Calculated properties

Task: estimate the r²SCAN+rVV10 with HSE06 band edges result for Mg(i) in monoclinic Mg3SeTe2 in Cc, No. 9 (in the growth that favours it most) (remark: further charges may be stable).
Answer: formation energy at the VBM for charge state +2 -2.59 eV, formation energy at the VBM for charge state +1 -0.07 eV and formation energy at the VBM for charge state 0 2.75 eV

Task: estimate the r²SCAN+rVV10 result for a (001)-oriented orthorhombic Ba2MnS3 surface in Pnma, No. 62 (Ba termination above S, from the bulk band edges).
Answer: CBM depth below vacuum 1.90 eV